Compound & Symmetry & Functional & net magnetic moment μ [Bohr magnetons per atom] \\
\hline
IrWB & Pnma & PBE & 0.00 \\
BiBa2I & R-3m & HSE06 & 0.00 \\